r²SCAN+rVV10 predicts that Li2SbAsTe4 in R-3m has a computed bandgap energy of 0.75 eV. r2SCAN gives Li5PaO5 in C2/m a computed bandgap energy of 3.54 eV. HSE06 gives LuSBr in Pmmn a computed bandgap energy of 3.80 eV. LDA gives AcTe3S in P4/nmm a computed bandgap energy of 0.00 eV. HSE06 gives NaCdBi in Pnma a computed bandgap energy of 0.00 eV. HSE06 predicts that Mg4ScO4N in I4/m has a computed bandgap energy of 4.63 eV. HSE06 predicts that ICl3 in P-1 has a computed bandgap energy of 2.67 eV. HSE06 gives GeH3Cl in Cmc21 a computed bandgap energy of 6.02 eV. PBE gives Ta2ReSe6 in Cm a computed bandgap energy of 0.00 eV. HSE06 gives Na2LiTaS4 in I-42m a computed bandgap energy of 3.18 eV. r2SCAN predicts that Rh2TaSn in I4/mmm has a computed bandgap energy of 0.00 eV. r2SCAN gives RhGaAs in F-43m a computed bandgap energy of 0.00 eV. DD-r²SCANH gives Li2MgTiO4 in I-4m2 a computed bandgap energy of 4.28 eV. r²SCAN+rVV10 predicts that CaIn2Te4 in Cccm has a computed bandgap energy of 1.08 eV. r2SCAN predicts that SbF5 in I4/m has a computed bandgap energy of 4.81 eV. r²SCAN+rVV10 predicts that NbI4Br in Pmmn has a computed bandgap energy of 1.27 eV.